First-principles data

According to BEEF-vdW, Cu2CdSnSe3Te in Cm ((010)-plane biaxial strain: -1.5%, cell clamped out of plane) has a lowest optical phonon at the zone centre (negative if imaginary) of 38.03 cm⁻¹.
According to DFT (PBEsol), Ti3CuAl2 in P2/m has a lowest optical phonon at the zone centre (negative if imaginary) of 123.3 cm⁻¹, an electron-phonon coupling constant λ of 0.452 and an electrons' mean free path at 300 K of 3.334 nm.